r²SCAN predicts that an In atom (neighbours O at 2.10, 2.14, 2.18, 2.20, 2.22 and 2.28 Å; nearest metal Ga at 2.86 Å; 4.01 Å from the defect) at an O vacancy (charge +1; the missing O was bonded to 2 In and 1 Ga; nearest metals In at 2.4 Å, In at 2.5 Å, Ga at 3.1 Å, Ga at 3.1 Å and In at 3.5 Å) in low-density amorphous structure of InGaZnO4 at 5.24 grams per cubic centimetre (remark: not checked against measurements; a learned potential made the glass; this method's Ga and In couplings were 30 to 70% too small in two measured radicals; the isotropic part lacks core polarization; this form is never the stable one in HSE06) has an isotropic ¹¹⁵In hyperfine coupling of 155 MHz, a principal ¹¹⁵In hyperfine value (smallest in size) of 152 MHz, a principal ¹¹⁵In hyperfine value (middle in size) of 152 MHz and a principal ¹¹⁵In hyperfine value (largest in size) of 162 MHz.